Relaxed structures from a DFT study of C on O's site next to Fe on Ga's site in Ga2O3 (C2/m)

They can include metastable forms and reference structures, such as a clean host or a free molecule. Learned potentials proposed many of the starting structures, and made any amorphous part.

A periodic cell (CFeGa67O101, charge -1, net moment 4 μB), relaxed in DD-r2SCAN (26.5% exact exchange):
170
Lattice="-3.3153 -4.5262 -11.2031 -1.3831 -12.0698 5.6015 -10.7797 6.0349 -5.6015" pbc="T T T"
Ga -13.395 1.502 -15.16
O -12.946 -4.532 -13.401
O -12.957 -1.517 -13.397
O -12.961 1.496 -13.395
Ga -10.096 -3.032 -12.854
Ga -10.102 -0.028 -12.859
O -9.104 -4.533 -12.565
O -9.108 -1.531 -12.567
Ga -13.287 -6.041 -12.245
Ga -13.301 -3.025 -12.247
Ga -13.304 -0.007 -12.241
O -11.419 -6.039 -11.564
O -5.333 -4.527 -11.562
O -11.425 -3.022 -11.567
O -11.43 -0.02 -11.566
O -13.457 -7.547 -10.852
O -13.467 -4.519 -10.862
O -13.47 -1.512 -10.851
O -7.375 -6.034 -10.839
O -7.375 -3.023 -10.836
Ga -11.595 -10.57 -10.167
Ga -5.501 -6.035 -10.157
Ga -11.593 -4.519 -10.17
Ga -5.49 -3.015 -10.167
Ga -11.592 -1.502 -10.175
Ga -11.596 1.514 -10.173
Ga -11.601 -7.545 -10.128
O -9.694 -7.543 -9.791
O -3.602 -6.04 -9.849
O -9.695 -4.522 -9.844
O -9.695 -1.51 -9.84
O -9.699 1.504 -9.841
Ga -8.708 0 -9.56
Ga -8.7 -9.063 -9.534
Ga -8.699 -6.023 -9.536
Ga -8.706 -3.016 -9.546
O -11.949 -12.087 -9.02
O -11.98 -9.09 -9.033
O -5.83 -7.545 -9.011
O -11.978 -5.997 -9.034
O -5.815 -4.517 -9.02
O -11.945 -2.999 -9.023
O -5.827 -1.51 -9.011
O -11.938 0.007 -9.019
O -11.935 3.024 -9.012
O -8.24 -12.092 -7.784
O -8.121 -9.137 -7.82
O -8.121 -5.95 -7.822
O -8.239 -2.994 -7.79
O -8.251 0.008 -7.796
Ga -5.389 -13.582 -7.252
Ga -5.4 -10.57 -7.253
Ga -11.478 -9.071 -7.25
Ga -11.477 -6.015 -7.251
Ga -5.399 -4.526 -7.251
Ga -11.483 -2.988 -7.26
Ga -11.481 0.015 -7.258
Ga -11.479 3.023 -7.254
Ga -5.4 -7.549 -7.238
Ga -5.385 -1.509 -7.247
O -4.401 -12.076 -6.974
O -10.49 -10.617 -6.981
O -4.41 -9.062 -6.977
O -4.413 -6.036 -6.971
O -10.488 -4.47 -6.985
O -4.405 -3.019 -6.963
O -10.49 -1.484 -6.973
O -10.492 1.517 -6.969
O -10.49 4.526 -6.973
C -10.443 -7.544 -6.936
Fe -8.592 -7.543 -6.687
Ga -8.594 -13.585 -6.628
Ga -8.595 -10.569 -6.633
Ga -8.594 -4.517 -6.636
Ga -2.515 -3.027 -6.64
Ga -8.593 -1.5 -6.639
Ga -8.594 1.514 -6.649
O -6.711 -13.594 -5.956
O -6.712 -1.492 -5.958
O -6.718 1.512 -5.959
O -6.698 -10.601 -5.946
O -12.842 -9.1 -5.945
O -6.663 -7.546 -5.904
O -12.839 -5.987 -5.943
O -6.698 -4.489 -5.946
O -8.763 3.01 -5.252
O -8.754 -12.097 -5.235
O -8.71 -9.148 -5.197
O -8.71 -5.941 -5.2
O -2.698 -4.544 -5.241
O -8.753 -2.992 -5.242
O -2.681 -1.505 -5.239
O -8.759 0.005 -5.247
Ga -6.873 -12.07 -4.562
Ga -6.876 -9.056 -4.552
Ga -12.97 -7.544 -4.58
Ga -6.879 -6.031 -4.552
Ga -6.878 -3.016 -4.564
Ga -6.885 -0.002 -4.566
Ga -6.893 3.013 -4.568
O -11.065 -7.546 -4.268
O -4.976 -15.09 -4.242
O -4.973 -12.079 -4.234
O -4.981 -9.059 -4.223
O -4.987 -6.03 -4.217
O -11.078 -4.526 -4.242
O -4.982 -3.003 -4.226
O -11.068 -1.515 -4.248
O -4.991 0.007 -4.227
O -11.07 1.504 -4.247
Ga -3.996 -10.567 -3.951
Ga -10.078 -9.061 -3.977
Ga -10.077 -6.031 -3.979
Ga -10.085 -3.024 -3.961
Ga -10.088 -0.006 -3.958
Ga -10.087 3.012 -3.957
Ga -3.99 -13.585 -3.946
Ga -4.008 -7.543 -3.95
Ga -4.01 -4.52 -3.944
Ga -3.998 -1.498 -3.944
O -7.194 -10.576 -3.394
O -7.23 -7.544 -3.395
O -7.196 -4.509 -3.394
O -7.222 -1.506 -3.409
O -7.234 1.503 -3.414
O -3.558 -13.582 -2.181
O -3.564 -10.553 -2.184
O -9.645 -9.051 -2.202
O -3.557 -7.538 -2.185
O -9.641 -6.037 -2.205
O -3.554 -4.519 -2.182
O -9.632 -3.022 -2.198
O -3.55 -1.506 -2.181
O -3.552 1.504 -2.182
Ga -6.762 -10.562 -1.637
Ga -6.775 -7.539 -1.641
Ga -6.768 -4.521 -1.633
Ga -6.777 -1.513 -1.645
O -11.867 -4.529 -1.368
O -5.785 -12.072 -1.345
O -5.792 -9.046 -1.347
O -5.788 -6.032 -1.349
O -5.787 -3.012 -1.336
Ga -9.978 -7.543 -1.054
Ga -3.892 -12.066 -1.034
Ga -3.899 -9.046 -1.031
Ga -3.896 -6.03 -1.031
Ga -9.969 -4.531 -1.046
Ga -3.892 -3.014 -1.026
Ga -3.893 -0.001 -1.028
O -2.028 -9.032 -0.361
O -8.108 -7.546 -0.36
O -2.024 -6.028 -0.363
O -8.104 -4.527 -0.359
O -2.021 -3.016 -0.355
O -10.151 -6.049 0.338
O -4.078 -10.536 0.368
O -4.066 -7.534 0.367
O -4.063 -4.522 0.364
Ga -2.196 -10.565 1.035
Ga -2.186 -7.55 1.034
Ga -2.189 -4.529 1.045
O -6.384 -9.046 1.375
O -6.383 -6.037 1.366
Ga -5.395 -10.551 1.66
Ga -5.391 -7.54 1.662
O -2.533 -12.076 2.193
O -2.527 -9.057 2.189
O -2.505 -6.048 2.181
Ga -2.076 -12.07 3.95

A periodic cell (CFeGa67O101, charge +1, net moment 4 μB), relaxed in r2SCAN:
170
Lattice="-3.3555 -4.5596 -11.2827 -1.3864 -12.1589 5.6413 -10.8701 6.0794 -5.6413" pbc="T T T"
Ga -13.533 1.513 -15.266
O -13.044 -4.569 -13.481
O -13.049 -1.523 -13.491
O -13.068 1.509 -13.496
Ga -10.188 -3.056 -12.951
Ga -10.187 -0.036 -12.956
O -9.189 -4.571 -12.662
O -9.182 -1.545 -12.667
Ga -13.396 -6.083 -12.313
Ga -13.39 -3.045 -12.328
Ga -13.406 -0.007 -12.332
O -11.515 -6.091 -11.608
O -5.389 -4.569 -11.648
O -11.515 -3.046 -11.638
O -11.519 -0.001 -11.647
O -13.564 -7.607 -10.892
O -7.447 -6.086 -10.927
O -13.556 -4.578 -10.906
O -7.443 -3.049 -10.931
O -13.566 -1.52 -10.929
Ga -11.688 1.52 -10.252
Ga -11.679 -10.632 -10.21
Ga -11.692 -7.599 -10.192
Ga -5.558 -6.087 -10.237
Ga -11.68 -4.565 -10.204
Ga -5.562 -3.045 -10.235
Ga -11.682 -1.519 -10.242
O -9.784 -7.604 -9.854
O -3.646 -6.087 -9.928
O -9.77 -4.554 -9.908
O -9.775 -1.525 -9.913
O -9.762 1.516 -9.942
Ga -8.785 -9.129 -9.637
Ga -8.788 -6.077 -9.637
Ga -8.775 -3.038 -9.623
Ga -8.778 -0.016 -9.631
O -12.05 -12.163 -9.085
O -5.916 -7.604 -9.073
O -5.921 -4.572 -9.081
O -12.044 -3.03 -9.077
O -5.912 -1.524 -9.08
O -12.029 0.015 -9.085
O -11.92 3.085 -9.1
O -11.974 -9.111 -9.007
O -11.974 -6.089 -9.001
O -8.291 -12.183 -7.856
O -8.297 -3.02 -7.851
O -8.317 0.017 -7.856
O -8.397 -9.112 -7.837
O -8.401 -6.092 -7.835
Ga -5.439 -13.679 -7.301
Ga -5.417 -10.65 -7.307
Ga -5.418 -7.609 -7.306
Ga -5.44 -4.564 -7.311
Ga -11.579 -3.006 -7.305
Ga -5.458 -1.518 -7.304
Ga -11.576 0.015 -7.307
Ga -11.56 3.055 -7.295
Ga -11.508 -9.149 -7.223
Ga -11.513 -6.052 -7.219
O -4.431 -12.17 -7.013
O -10.555 -10.706 -7.014
O -4.429 -9.128 -7.015
O -4.443 -6.08 -7.021
O -10.561 -4.495 -7.004
O -4.464 -3.039 -7.02
O -10.576 -1.496 -7.018
O -10.579 1.531 -7.024
O -10.555 4.569 -7.048
Ga -8.658 -13.698 -6.696
Ga -8.646 -10.68 -6.695
Fe -8.66 -7.602 -6.651
Ga -8.656 -4.524 -6.689
Ga -2.565 -3.055 -6.718
Ga -8.669 -1.504 -6.691
Ga -8.678 1.525 -6.692
C -10.632 -7.599 -6.321
O -6.773 -13.689 -6
O -6.759 -10.651 -6.015
O -12.96 -9.131 -5.999
O -6.749 -7.603 -5.993
O -12.962 -6.065 -5.993
O -6.772 -4.555 -6.008
O -6.787 -1.509 -5.994
O -6.798 1.542 -6.017
O -8.821 -12.173 -5.285
O -8.756 -9.17 -5.272
O -8.759 -6.032 -5.265
O -2.71 -4.555 -5.278
O -8.831 -3.026 -5.275
O -2.777 -1.517 -5.284
O -8.841 0.009 -5.285
O -8.84 3.046 -5.301
O -10.913 -7.598 -4.873
Ga -13.22 -7.596 -4.659
Ga -6.94 -12.166 -4.595
Ga -6.895 -9.126 -4.59
Ga -6.9 -6.073 -4.582
Ga -6.959 -3.037 -4.586
Ga -6.967 0.003 -4.59
Ga -6.947 3.04 -4.602
O -5.041 -15.207 -4.269
O -5.034 -12.159 -4.267
O -5.008 -9.118 -4.268
O -5.013 -6.082 -4.261
O -11.15 -4.552 -4.288
O -5.058 -3.05 -4.258
O -11.166 -1.511 -4.261
O -5.065 0.014 -4.266
O -11.161 1.521 -4.264
Ga -4.057 -13.684 -3.974
Ga -4.033 -10.646 -3.977
Ga -10.086 -9.194 -4.009
Ga -4.015 -7.6 -3.973
Ga -10.087 -6 -3.999
Ga -4.04 -4.554 -3.976
Ga -10.169 -3.019 -3.97
Ga -4.106 -1.515 -3.97
Ga -10.168 0.004 -3.969
Ga -10.165 3.037 -3.978
O -7.29 -10.637 -3.44
O -7.284 -7.6 -3.438
O -7.299 -4.562 -3.423
O -7.305 -1.52 -3.424
O -7.314 1.525 -3.44
O -3.602 -13.678 -2.201
O -3.581 -10.63 -2.204
O -9.75 -9.082 -2.243
O -3.559 -7.594 -2.2
O -9.744 -6.103 -2.231
O -3.555 -4.549 -2.208
O -9.694 -3.048 -2.195
O -3.568 -1.523 -2.217
O -3.555 1.503 -2.216
Ga -6.834 -10.63 -1.664
Ga -6.821 -7.593 -1.662
Ga -6.829 -4.558 -1.649
Ga -6.839 -1.525 -1.649
O -5.855 -12.153 -1.375
O -5.834 -9.115 -1.374
O -5.827 -6.074 -1.376
O -11.956 -4.557 -1.372
O -5.838 -3.04 -1.351
Ga -3.956 -12.143 -1.071
Ga -3.924 -0.006 -1.052
Ga -3.927 -9.112 -1.043
Ga -10.05 -7.594 -1.023
Ga -3.918 -6.075 -1.049
Ga -10.054 -4.555 -1.029
Ga -3.923 -3.038 -1.049
O -2.04 -9.116 -0.355
O -8.17 -7.594 -0.37
O -2.035 -6.072 -0.356
O -2.032 -3.035 -0.363
O -8.169 -4.571 -0.342
O -4.102 -10.637 0.369
O -4.088 -7.598 0.358
O -10.213 -6.067 0.364
O -4.088 -4.556 0.358
Ga -2.208 -10.634 1.037
Ga -2.199 -4.562 1.048
Ga -2.206 -7.598 1.05
O -6.43 -9.117 1.373
O -6.415 -6.091 1.369
Ga -5.443 -10.636 1.662
Ga -5.423 -7.609 1.659
O -2.437 -12.197 2.186
O -2.541 -9.129 2.206
O -2.56 -6.078 2.211
Ga -2.076 -12.155 3.989

A periodic cell (CFeGa67O101, net moment 5 μB), relaxed in r2SCAN:
170
Lattice="-3.3555 -4.5596 -11.2827 -1.3864 -12.1589 5.6413 -10.8701 6.0794 -5.6413" pbc="T T T"
Ga -13.529 1.51 -15.27
O -13.044 -4.574 -13.483
O -13.056 -1.529 -13.493
O -13.077 1.503 -13.498
Ga -10.19 -0.02 -12.955
Ga -10.192 -3.05 -12.95
O -9.19 -4.564 -12.663
O -9.191 -1.538 -12.666
Ga -13.395 -6.09 -12.316
Ga -13.398 -3.05 -12.329
Ga -13.415 -0.011 -12.331
O -11.514 -6.094 -11.613
O -5.387 -4.566 -11.648
O -11.521 -3.047 -11.641
O -11.527 -0.012 -11.649
O -13.562 -7.608 -10.903
O -7.443 -6.082 -10.927
O -13.563 -4.577 -10.912
O -7.444 -3.05 -10.924
O -13.576 -1.526 -10.93
Ga -11.7 1.52 -10.252
Ga -11.687 -10.631 -10.21
Ga -11.692 -7.6 -10.186
Ga -5.555 -6.086 -10.232
Ga -11.685 -4.567 -10.202
Ga -5.553 -3.042 -10.238
Ga -11.687 -1.52 -10.245
O -3.641 -6.09 -9.934
O -9.774 -4.551 -9.92
O -9.78 -1.524 -9.912
O -9.777 1.515 -9.938
O -9.78 -7.604 -9.811
Ga -8.777 -9.139 -9.628
Ga -8.779 -6.066 -9.628
Ga -8.779 -3.037 -9.616
Ga -8.784 -0.009 -9.633
O -12.061 -12.165 -9.086
O -5.901 -7.606 -9.071
O -5.897 -4.564 -9.086
O -12.049 -3.029 -9.078
O -5.902 -1.525 -9.078
O -12.039 0.009 -9.085
O -11.945 3.079 -9.095
O -12 -9.121 -9.023
O -11.998 -6.081 -9.018
O -8.29 -9.17 -7.867
O -8.291 -6.033 -7.866
O -8.322 0.014 -7.857
O -8.298 -12.185 -7.849
O -8.3 -3.016 -7.847
Ga -5.438 -13.682 -7.301
Ga -5.425 -10.656 -7.306
Ga -5.431 -7.613 -7.292
Ga -5.443 -4.564 -7.309
Ga -11.576 -3.022 -7.305
Ga -5.452 -1.519 -7.303
Ga -11.577 0.008 -7.311
Ga -11.564 3.049 -7.301
Ga -11.53 -9.11 -7.225
Ga -11.531 -6.091 -7.221
O -4.428 -12.174 -7.019
O -10.566 -10.689 -7.029
O -4.434 -9.134 -7.02
O -4.449 -6.084 -7.024
O -10.567 -4.513 -7.022
O -4.46 -3.04 -7.019
O -10.58 -1.503 -7.021
O -10.583 1.525 -7.023
O -10.561 4.564 -7.05
Ga -8.665 -13.692 -6.686
Ga -8.653 -10.667 -6.686
Fe -8.634 -7.602 -6.731
Ga -8.658 -4.536 -6.683
Ga -2.564 -3.059 -6.709
Ga -8.671 -1.506 -6.688
Ga -8.678 1.529 -6.706
C -10.63 -7.601 -6.395
O -6.77 -13.696 -5.998
O -6.746 -10.679 -6.004
O -12.987 -9.167 -5.991
O -6.726 -7.605 -5.957
O -12.986 -6.031 -5.985
O -6.755 -4.528 -5.997
O -6.782 -1.501 -5.995
O -6.796 1.542 -6.017
O -8.824 -12.189 -5.281
O -2.728 -4.575 -5.277
O -8.829 -3.013 -5.275
O -2.757 -1.515 -5.28
O -8.839 0.009 -5.287
O -8.842 3.042 -5.307
O -8.74 -9.24 -5.246
O -8.743 -5.965 -5.24
O -10.994 -7.6 -4.836
Ga -13.166 -7.599 -4.668
Ga -6.933 -12.164 -4.595
Ga -6.909 -9.127 -4.583
Ga -6.915 -6.073 -4.577
Ga -6.949 -3.037 -4.589
Ga -6.963 0.003 -4.593
Ga -6.954 3.042 -4.604
O -5.03 -15.206 -4.272
O -5.023 -12.168 -4.266
O -5.013 -9.122 -4.26
O -11.161 -4.556 -4.286
O -5.046 -3.035 -4.251
O -11.162 -1.52 -4.265
O -5.059 0.016 -4.259
O -11.157 1.514 -4.269
O -5.022 -6.082 -4.249
Ga -4.041 -13.688 -3.971
Ga -4.036 -10.647 -3.976
Ga -10.11 -9.172 -4.042
Ga -4.027 -7.6 -3.973
Ga -10.109 -6.029 -4.032
Ga -4.051 -4.554 -3.973
Ga -10.168 -3.034 -3.977
Ga -4.08 -1.507 -3.97
Ga -10.167 -0.004 -3.973
Ga -10.165 3.032 -3.982
O -7.261 -10.653 -3.425
O -7.295 -7.601 -3.424
O -7.268 -4.545 -3.411
O -7.299 -1.517 -3.425
O -7.314 1.525 -3.442
O -9.764 -9.087 -2.259
O -3.594 -13.681 -2.197
O -3.593 -10.627 -2.201
O -3.566 -7.593 -2.199
O -9.755 -6.105 -2.249
O -3.562 -4.547 -2.205
O -9.693 -3.052 -2.201
O -3.568 -1.518 -2.21
O -3.563 1.509 -2.208
Ga -6.822 -10.633 -1.654
Ga -6.823 -7.59 -1.657
Ga -6.836 -1.521 -1.651
Ga -6.819 -4.552 -1.64
O -5.848 -12.159 -1.359
O -5.836 -9.11 -1.361
O -5.825 -6.074 -1.367
O -11.956 -4.56 -1.373
O -5.835 -3.031 -1.328
Ga -3.95 -12.145 -1.06
Ga -3.93 -9.111 -1.038
Ga -10.051 -7.596 -1.045
Ga -3.918 -6.074 -1.046
Ga -10.05 -4.563 -1.045
Ga -3.919 -3.035 -1.045
Ga -3.924 -0.002 -1.045
O -2.042 -9.109 -0.357
O -8.177 -7.596 -0.372
O -2.035 -6.073 -0.359
O -2.03 -3.036 -0.361
O -8.167 -4.57 -0.346
O -4.115 -10.617 0.376
O -4.09 -7.593 0.365
O -10.216 -6.073 0.351
O -4.086 -4.555 0.357
Ga -2.216 -10.639 1.039
Ga -2.202 -7.604 1.047
Ga -2.197 -4.565 1.053
O -6.439 -9.11 1.38
O -6.422 -6.091 1.362
Ga -5.448 -10.627 1.669
Ga -5.426 -7.604 1.668
O -2.459 -12.197 2.19
O -2.544 -9.129 2.208
O -2.541 -6.087 2.204
Ga -2.078 -12.157 3.984

A periodic cell (CFeGa67O101, charge -1, net moment 4 μB), relaxed in r2SCAN:
170
Lattice="-3.3555 -4.5596 -11.2827 -1.3864 -12.1589 5.6413 -10.8701 6.0794 -5.6413" pbc="T T T"
Ga -13.519 1.513 -15.265
O -13.055 -4.566 -13.495
O -13.063 -1.528 -13.492
O -13.068 1.507 -13.49
Ga -10.196 -0.026 -12.953
Ga -10.191 -3.054 -12.948
O -9.191 -4.565 -12.657
O -9.196 -1.541 -12.658
Ga -13.406 -6.085 -12.333
Ga -13.422 -3.047 -12.335
Ga -13.424 -0.007 -12.33
O -11.522 -6.085 -11.644
O -5.389 -4.561 -11.641
O -11.528 -3.045 -11.647
O -11.533 -0.018 -11.646
O -13.575 -7.603 -10.931
O -7.447 -6.078 -10.919
O -13.585 -4.555 -10.94
O -7.447 -3.046 -10.916
O -13.588 -1.524 -10.931
Ga -11.696 -10.647 -10.238
Ga -11.703 -7.601 -10.204
Ga -5.556 -6.08 -10.227
Ga -11.695 -4.553 -10.24
Ga -5.546 -3.037 -10.238
Ga -11.695 -1.514 -10.245
Ga -11.698 1.524 -10.244
O -3.642 -6.085 -9.919
O -9.783 -4.554 -9.915
O -9.784 -1.521 -9.908
O -9.789 1.515 -9.908
O -9.783 -7.599 -9.843
Ga -8.777 -9.132 -9.6
Ga -8.778 -6.065 -9.603
Ga -8.787 -3.038 -9.611
Ga -8.788 0 -9.625
O -12.061 -12.175 -9.084
O -12.085 -9.154 -9.095
O -5.897 -7.601 -9.075
O -12.083 -6.045 -9.096
O -5.882 -4.551 -9.085
O -12.057 -3.023 -9.088
O -5.892 -1.521 -9.075
O -12.052 0.006 -9.084
O -12.046 3.046 -9.076
O -8.194 -9.203 -7.873
O -8.195 -5.996 -7.875
O -8.317 0.008 -7.851
O -8.306 -12.18 -7.838
O -8.305 -3.017 -7.844
Ga -5.45 -10.648 -7.306
Ga -11.569 -9.133 -7.303
Ga -5.461 -7.604 -7.288
Ga -11.568 -6.066 -7.304
Ga -5.448 -4.559 -7.305
Ga -11.58 -3.012 -7.314
Ga -5.435 -1.52 -7.301
Ga -11.58 0.014 -7.312
Ga -11.577 3.045 -7.307
O -4.444 -12.165 -7.027
O -10.581 -10.691 -7.033
O -4.455 -9.127 -7.029
C -10.517 -7.599 -6.958
O -4.457 -6.082 -7.025
O -10.579 -4.507 -7.037
O -4.446 -3.041 -7.016
O -10.581 -1.496 -7.025
O -10.583 1.527 -7.02
O -10.579 4.56 -7.027
Fe -8.69 -7.599 -6.757
Ga -8.67 -13.685 -6.677
Ga -8.671 -10.647 -6.677
Ga -8.669 -4.551 -6.68
Ga -2.542 -3.049 -6.688
Ga -8.668 -1.511 -6.687
Ga -8.67 1.526 -6.697
O -6.77 -13.694 -5.996
O -6.756 -10.68 -5.988
O -12.943 -9.162 -5.987
O -12.94 -6.037 -5.986
O -6.756 -4.521 -5.988
O -6.771 -1.503 -5.998
O -6.777 1.524 -6
O -6.73 -7.602 -5.944
O -8.83 -12.189 -5.274
O -2.724 -4.575 -5.282
O -8.828 -3.012 -5.281
O -2.709 -1.516 -5.279
O -8.833 0.005 -5.287
O -8.838 3.033 -5.292
O -8.784 -9.229 -5.232
O -8.783 -5.972 -5.234
Ga -6.932 -12.159 -4.592
Ga -6.939 -9.119 -4.589
Ga -13.077 -7.599 -4.609
Ga -6.941 -6.079 -4.589
Ga -6.936 -3.039 -4.595
Ga -6.943 -0.002 -4.598
Ga -6.951 3.035 -4.599
O -5.02 -15.202 -4.27
O -5.017 -12.169 -4.263
O -5.027 -9.125 -4.252
O -11.152 -7.601 -4.311
O -11.17 -4.559 -4.269
O -5.025 -3.025 -4.254
O -11.16 -1.525 -4.275
O -5.034 0.007 -4.255
O -11.16 1.515 -4.275
O -5.032 -6.075 -4.247
Ga -4.027 -13.685 -3.972
Ga -4.035 -10.644 -3.977
Ga -10.159 -9.13 -4.005
Ga -4.046 -7.599 -3.977
Ga -10.157 -6.074 -4.006
Ga -4.047 -4.554 -3.971
Ga -10.168 -3.046 -3.987
Ga -4.034 -1.509 -3.97
Ga -10.171 -0.006 -3.984
Ga -10.17 3.034 -3.982
O -7.26 -10.654 -3.419
O -7.303 -7.599 -3.419
O -7.261 -4.541 -3.419
O -7.289 -1.517 -3.434
O -7.303 1.514 -3.439
O -3.577 -13.682 -2.197
O -3.584 -10.632 -2.2
O -9.717 -9.117 -2.217
O -3.578 -7.594 -2.201
O -9.713 -6.083 -2.22
O -3.576 -4.552 -2.198
O -9.7 -3.044 -2.213
O -3.572 -1.517 -2.196
O -3.573 1.516 -2.197
Ga -6.815 -10.64 -1.651
Ga -6.829 -7.595 -1.657
Ga -6.831 -1.524 -1.66
Ga -6.821 -4.554 -1.649
O -5.829 -12.161 -1.356
O -5.837 -9.112 -1.357
O -5.834 -6.078 -1.361
O -11.961 -4.562 -1.379
O -5.834 -3.034 -1.34
Ga -10.056 -7.599 -1.062
Ga -10.048 -4.565 -1.056
Ga -3.922 -12.155 -1.044
Ga -3.93 -9.113 -1.04
Ga -3.927 -6.075 -1.041
Ga -3.924 -3.036 -1.036
Ga -3.925 -0.001 -1.037
O -2.043 -9.101 -0.362
O -8.171 -7.602 -0.36
O -2.04 -6.073 -0.363
O -8.165 -4.56 -0.359
O -2.036 -3.038 -0.355
O -10.228 -6.092 0.34
O -4.106 -10.617 0.368
O -4.097 -7.591 0.367
O -4.095 -4.555 0.363
Ga -2.21 -10.643 1.043
Ga -2.201 -7.605 1.042
Ga -2.204 -4.561 1.054
O -6.43 -9.113 1.386
O -6.43 -6.083 1.375
Ga -5.432 -10.629 1.673
Ga -5.43 -7.596 1.677
O -2.557 -12.165 2.208
O -2.554 -9.123 2.205
O -2.532 -6.092 2.196
Ga -2.087 -12.158 3.976
Ga -2.085 -9.122 3.977
